Computed values

free-standing (001) slab of tetragonal (P42/nmc) ZrO₂ with 4 cation layers, planes indexed using lattice constants 3.6, 3.6, 5.2 Å, after adsorption of 2 H₂O on each face of the 26 Å² cell
functional: LDA on r2SCAN+rVV10 geometries
remark: not checked against measurements; the film left that phase as it relaxed, and what it became depends on the search; sensitive to the arrangement of H
size of the vacuum-level shift from one face to the other: 0.00 eV

isolated slab with 6 metal-atom layers built from bulk antipolar Pbca HfO₂ in the (100) orientation, indexing cell 10.0 Å × 5.2 Å × 5.0 Å, O-to-NH substitution density of 2 per 26 Å² per side
functional: r2SCAN on r2SCAN+rVV10 geometries
remark: not checked against measurements; sensitive to the arrangement of H
size of the vacuum-level shift from one face to the other: 0.00 eV

unsupported (101) thin film of I41/amd anatase TiO₂ with a thickness of 4 metal-atom layers, (2×1) cell, 4 H₂O(ads)/39 Å² on each side
functional: r2SCAN+rVV10
remark: not checked against measurements; some molecules are loosely bound and turn easily; sensitive to the arrangement of H
size of the vacuum-level shift from one face to the other: 0.01 eV
Δ(E_vac − E_VBM) relative to the bare film (bulk VBM, mean of the two faces): -0.13 eV

freestanding (011)-oriented monoclinic Hf₀.₅Zr₀.₅O₂ (P21/c) thin film with a thickness of 8 cation layers, interleaved Hf and Zr planes, top and bottom surfaces each with 2 H₂O adsorbed per 38 Å² cell
functional: PBEsol on r2SCAN+rVV10 geometries
remark: not checked against measurements; sensitive to the arrangement of H
size of the vacuum-level shift from one face to the other: 0.12 eV